[DFT (r2SCAN)] N interstitial in an Pt(111)-electroded amorphous HfO2 stack, 0.9 Å from the outermost atomic plane of the electrode at interface 1, 9.9×10¹³ cm⁻² (remark: one site in one model; only its sign was checked against measurements): electron barrier shift (positive for an increase in effective work function) = 0.00 eV
[hybrid DFT (HSE06)] interstitial boron in a monoclinic HfO2(001) stack between Ti3AlC(001) electrodes, 7.5×10¹³ cm⁻² in the outer plane of the electrode at interface 1 (remark: one site in one model; run without spin; only its sign was checked against measurements): electron barrier shift (positive for an increase in effective work function) = 0.08 eV
[DFT (r2SCAN)] interstitial N in a stack of orthorhombic Hf0.5Zr0.5O2 between TiN(111) electrodes with 5.6 more O per nm², 1.5 Å from the electrode's outer plane at interface 1, 6.3×10¹³ per cm² (remark: one site in one model; the defect moves or rebonds away from this site; the oxide holds a little charge at the Fermi level; only its sign was checked against measurements): electron barrier shift (positive for an increase in effective work function) = 0.09 eV
[hybrid DFT (HSE06)] Al site occupied by Si in a stack of amorphous Al2O3 between two Mo(110) contacts with an extra 6.2 O per nm², z = 2.9 Å from the electrode's outer plane, interface 1, 5 O coordination, 8.9×10¹³ cm⁻² (remark: one site in one model; includes another atom's leaving its site; includes a wider rearrangement of the stack; only its sign was checked against measurements): electron barrier shift (positive for an increase in effective work function) = -0.29 eV